DFT results

As3Mg2PPbSi (#1); WC (remark: doubtful); effective mass of electrons 0.08 m₀
Cs2ZrBr5Cl (Cm); r²SCAN (remark: doubtful); effective mass of electrons 2.10 m₀
Sr3Ti2PbO9 (P-3m1); HSE; effective mass of electrons 0.52 m₀
Al2As2GaP (#119); r²SCAN+D3(BJ); effective mass of electrons 0.34 m₀
O4SiTi (#119); MS-PBEl (remark: doubtful); effective mass of electrons 1.16 m₀
O6PbTeTi (#149); GGA-PBEsol; effective mass of electrons 0.64 m₀
FIOSn2 (#67); GGA-PBEsol; effective mass of electrons 0.26 m₀
Ga6AlSb7 (R3m); r²SCAN; effective mass of electrons 0.03 m₀
CsI6ScSr (#149); GGA-PBEsol (remark: doubtful); effective mass of electrons 3.33 m₀
In3Ga2Al2P7 (R3m); GGA-PBEsol; effective mass of electrons 0.12 m₀
GeLa2O6Ti (#148); r²SCAN; effective mass of electrons 0.74 m₀
CdMgSSe (#1); r²SCAN; effective mass of electrons 0.19 m₀